Computed values

crystal & space group & theory & minimum Zn–Al interatomic distance [angstrom] & closest Zn–Zn contact distance [angstrom] & closest Al–Al contact distance [angstrom] & minimum Ca–Zn interatomic distance [angstrom] \\
\hline
Al$_{3}$Ca$_{2}$Zn$_{5}$ & P$\bar{4}$m2 & r2SCAN & 2.48 & 2.52 & 2.62 & 3.23 \\